Simulation summary

## vanadium dioxide (space group Pmc2_1, orthorhombic), +4.5% biaxial strain in the (001) plane, other dimensions held
revTPSS results
remark: not the ground state
net moment: 0.00 μB/atom